Computed values

PBE0-D3(BJ)/SMD//B3LYP-D4 run on Si–N bond cleavage by aqueous OH⁻ in the silicon nitride cluster model Si(NH2)3-NHSi(NH2)3, 1 M etchant, 3 more waters treated explicitly, associative channel (remark: this method missed its lab check; ωB97M-V's Si-N barriers are far below those from measured etch rates) finished: Gibbs free energy barrier at 25 °C (largest rise from the reactants or any preceding minimum) = 71.7 kJ mol⁻¹, log10 of the per-bond transition state theory rate in s⁻¹ at 25 °C in 1 M etchant = 0.2
r2SCAN-D4/SMD//B3LYP-D4 run on aqueous acid attack by H3O⁺ on cluster-modeled TiO2 (Ti(OH)3-OTi(OH)3) with hydrolytic Ti-O bond rupture, hydrolysis reaction, 3 additional explicit waters, etchant concentration 1 mol/L (remark: this method missed its lab check; the metal has fewer neighbors than in many solids, so may react far more easily than its film; the metal may hold too few waters; ωB97M-V's barriers on metals are below measured ones; forms with a further bridge, which can be much lower, were left out) finished: Gibbs free energy barrier at 25 °C (largest rise from the reactants or any preceding minimum) = 38.1 kJ mol⁻¹, log10 of the per-bond transition state theory rate in s⁻¹ at 25 °C in 1 M etchant = 6.1
ωB97M-V/SMD//B3LYP-D4 run on reaction in water in which H2O2, acting with HF, oxidizes the Ge–Si bond of Ge(SiH3)(OH)2-SiH3 (a molecular model of SiGe), microsolvated by 3 additional waters, 1 M etchant with its components preassociated, oxidation via a stepwise route (remark: this method missed its lab check; ωB97M-V's barriers for Ge and SiGe are far above those from measured etch rates) finished: Gibbs free energy barrier at 25 °C (largest rise from the reactants or any preceding minimum) = 60.5 kJ mol⁻¹, common logarithm of the transition-state theory (TST) rate per bond per second with 1 molar pre-associated etchant at 25 °C = 2.2
ωB97M-V/C-PCM//B3LYP-D4 run on aqueous cleavage of the Ge-H bond of GeH(GeH3)2-H (a cluster model of germanium) by water (helped by HF), adduct-free direct pathway, 1 M etchant, 3 added explicit waters (remark: this method missed its lab check; ωB97M-V's barriers for Ge and SiGe are far above those from measured etch rates) finished: Gibbs free energy barrier at 25 °C (largest rise from the reactants or any preceding minimum) = 166.9 kJ mol⁻¹, log10 of the per-bond transition state theory rate in s⁻¹ at 25 °C in 1 M etchant = -16.4
ωB97M-V/SMD//B3LYP-D4 run on H3PO4-mediated Si–O bond scission in the SiO2 model cluster Si(OSiH3)2F-OSiH3 in water, extra explicit waters: 3, etchant: 1 M, mechanism: associative, path: alternative to the lowest found (remark: this method missed its lab check) finished: Gibbs free energy barrier at 25 °C (largest rise from the reactants or any preceding minimum) = 68.3 kJ mol⁻¹
r2SCAN-D4/SMD//B3LYP-D4 run on water-induced Si–O bond scission in aqueous Si(OH)2F-OSiH3 (a molecular model of SiO2), +3 explicit H2O, pure H2O, associative (remark: this method missed its lab check) finished: Gibbs free energy barrier at 25 °C (largest rise from the reactants or any preceding minimum) = 48.6 kJ mol⁻¹, common logarithm of the transition-state theory (TST) rate per bond per second in pure water at 25 °C = 4.3
LC-ωPBE-D3(BJ)/SMD//B3LYP-D4 run on Si-O bond breaking by HF(aq) plus H3O⁺(aq) in SiO2 modeled as a Si(OSiH3)2(OCH3)-OSiH3 cluster, 3 more waters included explicitly, 1 mol dm⁻³ etchant with its components already associated, proceeds associatively (remark: this method missed its lab check) finished: Gibbs free energy barrier at 25 °C (largest rise from the reactants or any preceding minimum) = 67.0 kJ mol⁻¹, common logarithm of the transition-state theory (TST) rate per bond per second with 1 molar pre-associated etchant at 25 °C = 1.0
ωB97M-V/C-PCM//B3LYP-D4 run on the aqueous cleavage of the Si-O bond of Si(CH2NH2)(OH)2-OSiH3 (a cluster model of a low-k film or a silane's monolayer) by HF with H3O⁺, 3 further explicit waters, etchant at 1 mol/L, its parts already together, associative path (remark: this method missed its lab check) finished: Gibbs free energy barrier at 25 °C (largest rise from the reactants or any preceding minimum) = 26.2 kJ mol⁻¹, common logarithm of the transition-state theory (TST) rate per bond per second with 1 molar pre-associated etchant at 25 °C = 8.2
r2SCAN-D4/SMD//B3LYP-D4 run on aqueous cleavage of the Si-O bond of Si(CH3)3-OSi(OH)3 (a cluster model of a silylated oxide or low-k film) by H3PO4 with H3O⁺, extra explicit H2O: 3, etchant: 1 mol/L, preassociated, pathway: direct, no adduct (remark: this method missed its lab check) finished: Gibbs free energy barrier at 25 °C (largest rise from the reactants or any preceding minimum) = 99.3 kJ mol⁻¹, common logarithm of the transition-state theory (TST) rate per bond per second with 1 molar pre-associated etchant at 25 °C = -4.6
PBE0-D3(BJ)/SMD//B3LYP-D4 run on aqueous oxidation of the Si-H bond of Si(OSiH3)(SiH3)2-H (a cluster model of silicon's native oxide) by peracetic acid, explicit solvation by 3 extra waters, 1 molar etchant, oxidation in more than one elementary step (remark: this method missed its lab check) finished: Gibbs free energy barrier at 25 °C (largest rise from the reactants or any preceding minimum) = 92.2 kJ mol⁻¹, log10 of the per-bond transition state theory rate in s⁻¹ at 25 °C in 1 M etchant = -3.4
ωB97M-V/C-PCM//B3LYP-D4 run on aqueous oxidation of the Ge-H bond of GeH(GeH3)2-H (a cluster model of germanium) by H2O2 with F⁻, 1 mol dm⁻³ preassociated etchant, 3 further water molecules treated explicitly, oxidation in one elementary step (remark: this method missed its lab check; B3LYP-D4 and ωB97M-V disagree, so the saddle may be misplaced; probably too high, as this functional overestimates saddles with a long O-O bond; ωB97M-V's barriers for Ge and SiGe are far above those from measured etch rates) finished: Gibbs free energy barrier at 25 °C (largest rise from the reactants or any preceding minimum) = 170.2 kJ mol⁻¹, common logarithm of the transition-state theory (TST) rate per bond per second with 1 molar pre-associated etchant at 25 °C = -17.0
ωB97M-V/C-PCM//B3LYP-D4 run on oxidation of the Ge-H bond in the SiGe cluster model Ge(SiH3)2F-H by aqueous peracetic acid, explicit solvation by 3 further H2O, 1 mol/L etchant, a pathway other than the lowest identified, oxidation proceeding in one step (remark: this method missed its lab check; probably too high, as this functional overestimates saddles with a long O-O bond; ωB97M-V's barriers for Ge and SiGe are far above those from measured etch rates) finished: Gibbs free energy barrier at 25 °C (largest rise from the reactants or any preceding minimum) = 130.8 kJ mol⁻¹
ωB97M-V/C-PCM//B3LYP-D4 run on the aqueous cleavage of the Si-O bond of Si(OH)3-OH by HCl, 3 further explicit waters, etchant at 1 mol/L, its parts already together, associative path (remark: this method missed its lab check) finished: Gibbs free energy barrier at 25 °C (largest rise from the reactants or any preceding minimum) = 70.8 kJ mol⁻¹, common logarithm of the transition-state theory (TST) rate per bond per second with 1 molar pre-associated etchant at 25 °C = 0.4
r2SCAN-D4/SMD//B3LYP-D4 run on Si cluster model Si(SiH3)2F-H undergoing Si-H oxidation by aqueous HO2⁻, explicit solvation by 3 extra waters, 1 molar etchant, oxidation in more than one elementary step (remark: this method missed its lab check) finished: Gibbs free energy barrier at 25 °C (largest rise from the reactants or any preceding minimum) = 17.1 kJ mol⁻¹, log10 of the per-bond transition state theory rate in s⁻¹ at 25 °C in 1 M etchant = 9.8
ωB97M-V/SMD//B3LYP-D4 run on Si-Si bond breaking by a pair of HF molecules in water for silicon modeled as a Si(SiH3)F2-SiH3 cluster, reactants plus 3 explicit H2O, preformed etchant complex conc. 1 M, associative mechanism, alt. to lowest path found (remark: this method missed its lab check; the vibrations don't confirm a saddle) finished: Gibbs free energy barrier at 25 °C (largest rise from the reactants or any preceding minimum) = 89.7 kJ mol⁻¹
r2SCAN-D4/SMD//B3LYP-D4 run on the aqueous cleavage of the Si-Si bond of Si(SiH3)F2-SiH3 (a cluster model of silicon) by water (helped by NH3), 3 further explicit waters, etchant at 1 mol/L, associative path (remark: this method missed its lab check) finished: Gibbs free energy barrier at 25 °C (largest rise from the reactants or any preceding minimum) = 47.5 kJ mol⁻¹, log10 of the per-bond transition state theory rate in s⁻¹ at 25 °C in 1 M etchant = 4.5
PBE0-D3(BJ)/SMD//B3LYP-D4 run on H3PO4-induced Si–O bond breaking in SiF3-OAs(OH)2, a model compound for arsenic-doped oxide (AsSG), in water, extra explicit waters: 3, etchant: 1 M, mechanism: associative, path: alternative to the lowest found (remark: this method missed its lab check) finished: Gibbs free energy barrier at 25 °C (largest rise from the reactants or any preceding minimum) = 58.6 kJ mol⁻¹
PBE0-D3(BJ)/SMD//B3LYP-D4 run on the aqueous cleavage of the Sn-O bond of Sn(CH3)(OH)2-OSn(OH)2CH3 (a cluster model of a tin-oxo resist) by HF, 3 further explicit waters, etchant at 1 mol/L, an alternative to the lowest path found, a path on which the metal first binds the new group (remark: this method missed its lab check; rough, as a constrained structure stands in for a saddle; the metal has fewer neighbors than in many solids, so may react far more easily than its film; the metal may hold too few waters; ωB97M-V's barriers on metals are below measured ones; forms with a further bridge, which can be much lower, were left out) finished: Gibbs free energy barrier at 25 °C (largest rise from the reactants or any preceding minimum) = 38.8 kJ mol⁻¹
PBE0-D3(BJ)/SMD//B3LYP-D4 run on the aqueous cleavage of the Ge-H bond of GeH(GeH3)2-H (a cluster model of germanium) by HF2⁻, 2 further explicit waters, etchant at 1 mol/L, direct path with no adduct (remark: this method missed its lab check; ωB97M-V's barriers for Ge and SiGe are far above those from measured etch rates) finished: Gibbs free energy barrier at 25 °C (largest rise from the reactants or any preceding minimum) = 132.2 kJ mol⁻¹, log10 of the per-bond transition state theory rate in s⁻¹ at 25 °C in 1 M etchant = -10.4
PBE0-D3(BJ)/SMD//B3LYP-D4 run on aqueous oxidation of the Si-H bond of SiH(SiH3)2-H (a cluster model of silicon) by H2O2 with NH3, 3 further explicit waters, etchant at 1 mol/L, its parts already together, an alternative to the lowest path found, one-step oxidation (remark: this method missed its lab check) finished: Gibbs free energy barrier at 25 °C (largest rise from the reactants or any preceding minimum) = 98.3 kJ mol⁻¹
r2SCAN-D4/SMD//B3LYP-D4 run on Ge–Ge bond-breaking reaction of NH4⁺/HF2⁻ with GeH2(GeH3)-GeH3, a cluster model for germanium, in water, +3 explicit H2O, [preassociated etchant] = 1 M, direct path, no adduct, not the lowest found (remark: this method missed its lab check; rough, as a constrained structure stands in for a saddle; ωB97M-V's barriers for Ge and SiGe are far above those from measured etch rates) finished: Gibbs free energy barrier at 25 °C (largest rise from the reactants or any preceding minimum) = 162.1 kJ mol⁻¹
LC-ωPBE-D3(BJ)/SMD//B3LYP-D4 run on water-induced Ge–Si bond scission in aqueous GeH(GeH3)2-SiH3 (a molecular model of SiGe), alternative direct route with no adduct rather than the lowest route found, in neat water with 3 additional explicit waters (remark: this method missed its lab check; ωB97M-V's barriers for Ge and SiGe are far above those from measured etch rates) finished: Gibbs free energy barrier at 25 °C (largest rise from the reactants or any preceding minimum) = 210.1 kJ mol⁻¹
r2SCAN-D4/SMD//B3LYP-D4 run on aqueous Si-Ge scission with F⁻ as the etching species (SiH2(OH)-Ge(SiH3)3 cluster for SiGe), 3 additional explicit waters, etchant concentration 1 mol/L, direct mechanism with no adduct formation, alternative to the lowest-energy path located (remark: this method missed its lab check; ωB97M-V's barriers for Ge and SiGe are far above those from measured etch rates) finished: Gibbs free energy barrier at 25 °C (largest rise from the reactants or any preceding minimum) = 76.4 kJ mol⁻¹
r2SCAN-D4/SMD//B3LYP-D4 run on the aqueous cleavage of the Si-N bond of Si(OH)3-N(SiH3)2 (a cluster model of silicon nitride) by HCl, 3 further explicit waters, etchant at 1 mol/L, its parts already together, direct path with no adduct (remark: this method missed its lab check; ωB97M-V's Si-N barriers are far below those from measured etch rates) finished: Gibbs free energy barrier at 25 °C (largest rise from the reactants or any preceding minimum) = 64.2 kJ mol⁻¹, common logarithm of the transition-state theory (TST) rate per bond per second with 1 molar pre-associated etchant at 25 °C = 1.5